At the HSE06-D3(BJ)//r2SCAN+rVV10 level, the etch step (*Si)(*SiH)2Si• + CCl4(g) → (*Si)(*SiH)2SiCl + CCl3(g) (the dangling bond taking Cl from CCl4) on Si(110) with a monolayer of H (one on each outermost Si atom) (1.25 nm² supercell) (remark: its k-points omit Γ, so the gap may be too wide) shows a calculated HOMO–LUMO gap of the thin slab before the step, including surface states of 1.57 eV, a highest occupied level of the slab relative to the vacuum level before reaction of -5.28 eV, an E$_{LUMO}$ (slab, before reaction, vs. vacuum) of -3.71 eV, a calculated E$_g$ (thin slab with surface states, after the step, any gaseous product desorbed) of 2.52 eV, a vacuum-referenced energy of the slab's highest occupied state after reaction and desorption of any volatile product of -5.72 eV and a position of the slab's lowest empty electronic level after the step and loss of any gaseous product (vacuum level set to zero) of -3.20 eV.
At the HSE06-D3(BJ)//r2SCAN+rVV10 level, the etch step (*N)2(*NH)SiF + COF2(g) → (*N)2SiF2 + *NH(COF) (COF2 breaking the Si-N back bond (to *NH)) on β-Si$_3$N$_4$(0001) with a mixed termination of 6.0 NH and 6.0 F per nm² (1.50 nm² supercell) (remark: one edge is a state of the slab's back) shows a calculated HOMO–LUMO gap of the thin slab before the step, including surface states of 4.98 eV, a highest occupied level of the slab relative to the vacuum level before reaction of -6.93 eV, an E$_{LUMO}$ (slab, before reaction, vs. vacuum) of -1.95 eV, a calculated gap between the highest occupied and lowest unoccupied levels of the thin slab at the TS, including surface states of 4.97 eV and a calculated band gap of the thin slab with adsorbed products, including surface states of 4.98 eV.
At the HSE06-D3(BJ)//r2SCAN+rVV10 level, the etch step (*O)3Si(CH3) + HF(g) → (*O)2SiF(CH3) + *OH (HF breaking the Si-O back bond) on α-cristobalite SiO$_2$(101) with 4.9 Si-CH$_3$ per nm² (1.63 nm² supercell) (remark: the saddle covers only a later part of the step) shows a calculated gap between the highest occupied and lowest unoccupied levels of the thin slab at the TS, including surface states of 7.01 eV.